Calculated properties

Ca2CuLa (110) [P4mm], 5.1 Å slab by PBEsol -> surface energy 0.62 J m⁻²
AuBa2O4 (001) [I4/mmm], 6.4 Å slab by r2SCAN -> surface energy 0.55 J m⁻²